* Fe<sub>2</sub>RhCo (P4/mmm), (110) slab, 8.2 Å thick: PBEsol DOS near E<sub>F</sub> (about ±0.2 eV) 0.754 states/eV per atom, spin polarisation near the Fermi level -53.82 %, largest local spin magnetic moment μ<sub>spin</sub> 2.990 μB
* TaNbN (P3m1), Mo dopant on a Ta site (MoTa), substitution level 1/9: PBEsol length of lattice vector a 3.100 Å, lattice parameter c 4.783 Å, doped-site bond distance d<sub>avg</sub>, averaged over the 3 nearest neighbours 2.147 Å, ΔV/V (per-atom volumes) -0.432 %
* D019 YAl3 (P63/mmc), (0001) surface, 6.8 Å film: PBEsol average nearest-neighbor distance ⟨d<sub>NN</sub>⟩ 2.818 Å, film thickness (nucleus to nucleus) 4.614 Å, smallest interatomic separation 2.683 Å
* Ta<sub>2</sub>O<sub>5</sub> (Pbam), As dopant on an O site (AsO) (site 1 of 3), substitution level 1/20: HSE06@PBE calculated widest band gap in the vicinity of the Fermi level 2.017 eV, calculated highest occupied to lowest unoccupied eigenvalue gap 2.017 eV, total spin magnetic moment of the cell 1 μB, largest local spin magnetic moment μ<sub>spin</sub> 0.308 μB [experimental value: undoped Ta2O5 (phase not stated): band gap 3.9 eV]
* hexagonal GeO<sub>2</sub>, (0001) slab, 7.6 Å thick: r²SCAN surface energy γ 1.03 J m⁻²
* Na<sub>2</sub>Se, (110)-cut slab, around 10 Å in thickness: HSE06@PBE calculated E<sub>g</sub> (direct) 2.904 eV
* Ag<sub>4</sub>Al<sub>3</sub>GaO<sub>8</sub> (R-3m): LAK (remark: doubtful: it includes the strain energy of another functional's geometry) formation enthalpy -2.05 eV atom⁻¹
* InS, P substituting for S in a sheet, 5.56% P: PBEsol ionisation energy 6.05 eV
* MnFe (P4/mmm), (110) surface, 8.6 Å film: PBEsol (remark: doubtful) work function φ 4.91 eV
* Bi-I, (10-11) slab, 11.3 Å thick: LDA (remark: doubtful) DOS near E<sub>F</sub> (about ±0.2 eV) 0.139 states/eV per atom
* InGaBi2 (P-4m2), (001) surface, 14.4 Å film: WC work function φ 4.15 eV
* MgCd<sub>2</sub>ZnTe<sub>4</sub> (Amm2), Sb dopant on a Te site (SbTe) (next to 2 Cd, 1 Mg and 1 Zn), substitution level 1/16: r²SCAN length of lattice vector a 4.531 Å, b-axis length 9.064 Å, lattice parameter c 12.90 Å, doped-site bond distance d<sub>avg</sub>, averaged over the 4 nearest neighbours 2.735 Å, ΔV/V (per-atom volumes) -0.064 %